compound; case; functional; remark; result
gas-phase reaction AlF → Al + F; -; CCSD(T)//PBE0-D3(BJ); not checked against measurements; bond dissociation enthalpy at 298 K 669.6 kJ/mol
amorphous In-Ga-Zn oxide (In:Ga:Zn = 4:1:1); In atom (bonded to 6 O at 2.06 to 2.39 Å), defect-free, quenched sample 2; HSE06 on r2SCAN geometries; "such values missed their lab check, which had only other elements; a learned potential made the glass"; quadrupole coupling C_Q of ¹¹⁵In -180 MHz